NiSiAsP2 (Cm) was studied in r²SCAN, where its bare Drude plasma energy equals 4.14 eV, its smallest principal Drude plasma energy ħω_p equals 3.78 eV, its lowest volume plasmon energy E_p equals 19.63 eV, its solar absorptance at zero transmittance equals 54 %, its T_lum (film thickness 10 nm) equals 28 % and its hyperbolic bandwidth equals 0.00 eV.
Within r2SCAN+rVV10, monoclinic SrPtAuBi2 (P21/m, monoclinic) is found to have a bare Drude plasma energy of 3.36 eV, a smallest principal Drude plasma energy ħω_p of 2.41 eV, a lowest volume plasmon energy E_p of 11.45 eV, a plasmonic figure of merit −ε′/ε″ at 633 nm of 0.07, a solar absorptance at zero transmittance of 45 % and a T_lum (film thickness 10 nm) of 31 %.